{"compound": "oxygen vacancy near the a-Y2O3/a-SiO2 interface", "system": "1.7 Å into the amorphous Y2O3 from interface 1, at a site bonded to 4 Y, Fermi level at the VBM of amorphous Y2O3, against O2 molecules", "method": "HSE06", "remark": "one site in one model; not checked against measurements", "formation energy (charge +1) [eV]": 2.47, "formation energy (charge 0) [eV]": 6.35}
{"compound": "the product complex of the gas-phase ligand exchange Hf(CH3O)4 + AlCl3 → Hf(CH3O)3Cl + Al(CH3O)Cl2", "system": "singlet", "method": "PBE0-D3(BJ)//ωB97X-D3(BJ)", "remark": "not checked against measurements", "enthalpy at 298 K relative to the separated reactants [kJ/mol]": -250.1}
{"compound": "gaseous Co(NH2)(iPr-amd)", "system": "name: amido(N,N'-diisopropylacetamidinato)cobalt", "method": "ωB97M-V//ωB97X-D3(BJ)", "change in the anion's energy on relaxing from the neutral's geometry [eV]": -0.24}
{"compound": "amorphous In-Ga-Zn-O (In:Ga:Zn = 3:2:1)", "system": "O atom (neighbours Ga at 1.93 Å (which has 4 O), In at 2.04 Å (4 O), In at 2.22 Å (5 O), Zn at 2.23 Å (5 O); 2.28 Å from the defect) at an O vacancy holding one H (charge -1; as H on metal; the missing O was bonded to 1 In, 2 Ga and 1 Zn; nearest metals Ga at 1.8 Å, Ga at 2.2 Å, In at 2.5 Å, Ga at 3.0 Å and Zn at 3.2 Å)", "method": "HSE06 on r2SCAN geometries", "remark": "such values missed their lab check; a learned potential made the glass; it may ionize in a larger cell; metals trap two of the electrons, and in HSE06 such forms are almost never as stable as charge +1; includes a lasting rearrangement of the glass", "quadrupole coupling C_Q of ¹⁷O [MHz]": 3.50, "field-gradient asymmetry η": 0.70}
{"compound": "bare AlN(10-10) surface", "system": "reaction GaCl3(g) → GaCl2* + Cl* (dissociative adsorption; GaCl2 goes to the N atom and Cl to the Al atom) at two top atoms that face each other across a trough (bare Al and bare N), 1.23 nm² cell", "method": "HSE06-D3(BJ)//r2SCAN+rVV10", "remark": "not checked against measurements", "adsorption energy before reaction (negative if bound) [eV]": -4.26}
{"compound": "oxygen vacancy close to the interface between amorphous Al2O3 and (-201) β-Ga2O3", "system": "3.3 Å into the β-Ga2O3 from interface 1", "method": "HISS", "remark": "one site in one model; shallow levels aren't counted", "stable charge with the Fermi level at the VBM of β-Ga2O3 [e]": 2, "stable charge with the Fermi level at the CBM of β-Ga2O3 [e]": 0.00}
{"compound": "4H-SiC", "space_group": "P63mc", "system": "Er on C's site, 4H polytype, quasi-cubic (k) C site, charge +3, Er relaxed off the site, like an interstitial beside a vacancy", "method": "r2SCAN + T-matrix", "remark": "not checked against measurements; the defect's scattering is probably a little low; a charged defect's resonance can depend on the cell's size", "lowest resonant phonon-scattering frequency (sharp or broad, from the scattering phase shifts) [THz]": 2.8}
{"compound": "H2O2/hydroxylated β-Ga2O3(010) with terminal and bridging OH coverages of 5.8 and 5.8 nm⁻² respectively", "system": "coverage 0.73 per nm², intact", "method": "ωB97M-V//r2SCAN+rVV10", "remark": "not checked against measurements", "adsorption energy (negative if bound) [eV]": -1.11}
{"compound": "monoclinic hafnium dioxide", "system": "Sn_Hf-Al_Hf pair, charge 0, spin 1/2, about C1 symmetry, nucleus: O with 1 Al at 1.85 Å and 2 Hf at 2.04 to 2.13 Å, 2.64 Å from the atom with the most spin", "method": "r2SCAN on HSE06 geometries", "remark": "a lower, rearranged state exists", "quadrupole coupling eQVzz/h of ¹⁷O [MHz]": -0.85, "net spin on the atom (in its Voronoi cell) [electrons]": 0.055}
{"compound": "bare Mo(110) slab", "system": "C atom (in C4H11NSi; bonded to 2 H, N and C, and to Mo of the surface) of reacted SiH3(NEt2) (split into C4H11NSi (on Mo) and 2 × H (on Mo)), coverage 0.89 per nm²", "method": "PBEsol ΔSCF on r2SCAN+rVV10 geometries", "remark": "its lab check passed, but had no case like this; other products may be lower", "core-level C 1s binding energy (from the Fermi level, calibrated to one measured line) [eV]": 286.04}
{"compound": "In2O3 (cubic, Ia-3) with a substitutional F content of 4.8×10²⁰/cm³ (1.04% of O lattice sites)", "system": "periodic array of neutral dopants, at the undoped r2SCAN lattice, no spin-orbit coupling", "method": "r2SCAN", "remark": "not checked against measurements", "Fermi level above the conduction band edge (undoped host with as many electrons in rigid bands) [eV]": 0.845, "density of states at the Fermi level (undoped host with as many electrons in rigid bands) [per eV per cm³]": 1.1e+21}
{"compound": "wurtzite AlN co-doped with 25% Mg and 25% Hf on the cation sublattice, with the dopants filling adjacent basal planes one after another", "system": "stress-free, Al24Mg12Hf12N48 cell, single domain", "method": "HSE06", "remark": "not checked against measurements", "elastic constant C11 [GPa]": 277, "elastic constant C12 [GPa]": 111, "elastic constant C13 [GPa]": 118, "elastic constant C33 [GPa]": 238, "elastic constant C44 [GPa]": 69}
{"compound": "TiSi2(131) surface step SiI2CH3(ad) → SiICH3(ad) + I(ad) (Strukturbericht C54, Si/Ti-terminated, cell edges a < b < c)", "method": "RPBE//rev-vdW-DF2", "activation barrier from the adsorbed reactant [eV]": 0.03}
{"compound": "B_Si–H near the SiO2-on-Si(001) interface, model 2", "system": "2.8 Å into the Si from interface 1", "method": "HISS", "remark": "one site in one model; shallow levels aren't counted", "stable charge with the Fermi level at the VBM of Si [e]": 0.00, "stable charge with the Fermi level at the CBM of Si [e]": -1}
{"compound": "amorphous In-Ga-O with In:Ga = 3:1", "system": "O atom (bonded to 2 In and 1 Ga; 3.14 Å from the defect) at interstitial H (charge +1; as a hydroxyl; nearest metals In at 2.6 Å, Ga at 2.6 Å, Ga at 2.7 Å, In at 2.9 Å and In at 2.9 Å)", "method": "r2SCAN", "remark": "such values missed their lab check; a learned potential made the glass", "quadrupole coupling C_Q of ¹⁷O [MHz]": 5.65, "field-gradient asymmetry η": 0.54}
{"compound": "bare a-Al2O3 surface", "system": "C atom (in C4H12NSi; bonded to 3 H and Si; one of 2 alike) of reacted SiMe3(NMe2) (split into C4H12NSi (on Al and O) and CH3 (on Al)), coverage 0.90 per nm²", "method": "r2SCAN on r2SCAN+rVV10 geometries", "remark": "one small patch, and a learned potential made the glass; other products may be lower", "Bader charge of C (ground state) [e]": -0.80, "Bader charge of C (with the core hole, counting its charge) [e]": -1.43, "adsorbate's gain of Bader electrons with the core hole (which overstates the charge transfer)": 0.09, "range of the initial-state C 1s shifts over the like atoms (highest less lowest) [eV]": 0.15}
{"compound": "AlN (space group P63mc) doped with 1.3×10²¹ cm⁻³ Y (2.78% of the Al sublattice)", "system": "periodic array of neutral dopants, at the undoped r2SCAN lattice, no spin-orbit coupling", "method": "HSE06 on r2SCAN geometries", "remark": "not checked against measurements", "dopant scattering potential for electrons (rms matrix element times cell volume, between states 0.63 Å⁻¹ apart and 0.80 eV from the band edge) [eV Å³]": 130}
{"compound": "CH3 adsorbed on Si-terminated CoSi2(111) precovered with 5.4 CH3 per nm²", "system": "1.12 nm² cell", "method": "rev-vdW-DF2", "remark": "the surface itself rearranges; the layer rearranges into a lower form than its reference", "net Bader charge on the adsorbate [e]": -0.64, "work function change on adsorption [eV]": -0.04, "highest harmonic wavenumber of the adsorbate [cm-1]": 3032}
{"compound": "adsorbate-free Cu(100) surface", "system": "ordered monolayer of the thiol C11H22S (R-SH → RS* + ½ H2, R = undec-10-enyl), 5.26 molecules per nm², 2 per cell", "method": "rev-vdW-DF2", "remark": "this kind of calculation missed its lab check; without the metal adatoms that real thiolates bind; such tilts were far too large", "mean tilt of the tails from the surface normal [degrees]": 28.5}
{"compound": "bare rutile TiO2(110)", "system": "ordered monolayer of the carboxylic acid C5H10O2 (R-COOH → RCOO* + H*, R = butyl, H* on a surface anion), 2.61 molecules per nm², 1 per cell", "method": "rev-vdW-DF2", "remark": "this kind of calculation missed its lab check; sensitive to the slab's thickness", "monolayer thickness (from the uncoated surface's top atom to the molecules', not counting H) [Å]": 3.1}
{"compound": "Ni2Al3", "space_group": "P-3m1", "system": "free-standing 0.66 nm diameter [2-1-10] nanowire, 10 atoms per repeat, as Al6Ni4", "method": "PBEsol on rescaled r2SCAN geometries", "remark": "not checked against measurements", "excess energy over the bulk crystal (0 K) [eV/atom]": 1.135, "excess energy per nominal surface area (0 K) [J/m²]": 2.21}
{"compound": "the product complex of the gas-phase protolysis Ta((CH3)3CN)(N(CH3)2)3 + CH3OH → Ta((CH3)3CN)(N(CH3)2)2(CH3O) + HN(CH3)2", "system": "singlet", "method": "ωB97M-V//ωB97X-D3(BJ)", "remark": "not checked against measurements", "enthalpy at 298 K relative to the separated reactants [kJ/mol]": -115.6}
{"compound": "(101) surface of α-cristobalite SiO2 with 4.9 Q³ silanols/nm²", "system": "band of the skeletal bend at CH bonded to two C and Ir (mixed with the skeletal bend at Ir bonded to four C and O; the 3rd highest in wavenumber of 4 such; one mode per cell) at the reacting site after the step O-H* + Ir(MeCp)(chd) → O-Ir(chd)* + MeCpH (chd = 1,3-cyclohexadiene), 1.6 nm² cell", "method": "rev-vdW-DF2", "remark": "not checked against measurements; the product may have lower forms", "infrared intensity (per cell, field normal to the surface) [km/mol]": 0.1}
{"compound": "one additional N atom incorporated in an amorphous Ru72B28 matrix", "system": "mean over cells, no tunneling", "method": "PBEsol + harmonic transition-state theory on rescaled r2SCAN geometries and vibrations", "remark": "not checked against measurements; a most stable site has a host atom moved to another place, and a lower one may have been missed; an unconverged hop may be higher; for H in metallic glasses such barriers are mostly above the measured ones; a learned potential made the glass; may be off by several orders of magnitude", "log10 of the diffusivity in m²/s (25 °C)": -34.0, "log10 of the diffusivity in m²/s (100 °C)": -28.5, "log10 of the diffusivity in m²/s (400 °C)": -18.8}
{"compound": "the gas-phase abstraction Cu(P(CH3)3)Cp + O → Cu(P(CH2)(CH3)2)Cp + OH", "method": "ωB97M-V//ωB97X-D3(BJ)", "Eckart tunneling factor at the highest transition state (100 °C)": 1, "Eckart tunneling factor at the highest transition state (200 °C)": 1, "Eckart tunneling factor at the highest transition state (300 °C)": 1, "Eckart tunneling factor at the highest transition state (400 °C)": 1}
{"compound": "a P vacancy near the interface of Al2O3 on In-terminated InP(001)", "system": "8.0 Å into the InP from interface 1, the upper cation-terminated (001) face of InP against Al2O3, at a site bonded to 4 In", "method": "r2SCAN", "remark": "one site in one model; the same calculation in HSE06 missed its lab check", "effective correlation energy U (charge 0) [eV]": -0.13, "effective correlation energy U (charge -1) [eV]": 0.82}
{"compound": "Ge3N4", "space_group": "P63/m", "system": "β-Si3N4-type structure, in tension along [10-10], other stresses relaxed", "method": "r2SCAN", "transverse strain (perpendicular to the load and to [0001], at 1% tensile strain) [%]": -0.5, "transverse strain (perpendicular to the load and to [0001], at 2.5% tensile strain) [%]": -1.1, "transverse strain (perpendicular to the load and to [0001], at 5% tensile strain) [%]": -2.4, "transverse strain (perpendicular to the load and to [0001], at 7.5% tensile strain) [%]": -3.5, "transverse strain (perpendicular to the load and to [0001], at 10% tensile strain) [%]": -4.6, "transverse strain (perpendicular to the load and to [0001], at 12.5% tensile strain) [%]": -5.7}
{"compound": "c-silicon", "system": "point defect B_i, charge -1, no free-carrier scattering, 1e20 defects/cm³, 300 K, relaxation-time approximation", "method": "PBEsol (partly with r2SCAN force constants) + T-matrix and Boltzmann transport", "remark": "the same calculation in r2SCAN missed its lab check on dopants that give free carriers; rough, as its electronic state depends on the k-points; sensitive to a small gap between the defect's levels", "phonon frequency (below which 50% of the heat is carried) [THz]": 1.3, "phonon mean free path (below which 50% of the heat is carried) [nm]": 1300}
{"compound": "bixbyite yttrium(III) oxide", "system": "H_i-F_O pair, charge -1, spin 1/2, about C1 symmetry, nucleus: Y with 5 O at 2.20 to 2.34 Å and 1 F at 2.35 Å, with the most spin", "method": "DD-PBE0 on HSE06 geometries", "remark": "hardly checked against measurements for such a metal; the orbital term is left out, and may be large; the isotropic part lacks core polarization", "isotropic ⁸⁹Y hyperfine coupling a [MHz]": -54.0, "axial ⁸⁹Y hyperfine coupling b (A∥ = a + 2b) [MHz]": -2.70}
{"compound": "a shorted capacitor of polar (Pca21) Hf0.5Zr0.5O2 (001) between RuAl(110) electrodes", "system": "8 cation planes thick, ordered alloy, CsCl-type RuAl strained to fit the film, abrupt single-domain model, polarization counted from cubic fluorite, with 1/2 O removed and 1/2 N added for each outermost cation at its top interface, polarized toward the top interface", "method": "TASK on r2SCAN+rVV10 geometries", "remark": "not checked against measurements", "out-of-plane electric field in the film (negative if it opposes the polarization) [MV/cm]": 0.3}
{"compound": "amorphous Ga-Zn-O with Ga:Zn = 1:2", "system": "Ga atom (bonded to 4 O; 3.04 Å from the defect) at interstitial H (charge +1; as a hydroxyl; nearest metals Zn at 2.3 Å, Zn at 2.5 Å, Ga at 2.6 Å, Zn at 2.8 Å and Zn at 2.9 Å)", "method": "r2SCAN", "remark": "such values missed their lab check; a learned potential made the glass", "quadrupole coupling C_Q of ⁷¹Ga [MHz]": -11.9, "field-gradient asymmetry η": 0.81}
{"compound": "W (tungsten)", "space_group": "Im-3m", "system": "randomly distributed Ga_W substitutional defects, 12.0 per 100 lattice sites", "method": "r2SCAN on PBEsol geometries", "rough share of the projected density of states at the Fermi level (on W) [%]": 96, "rough share of the projected density of states at the Fermi level (on Ga) [%]": 4}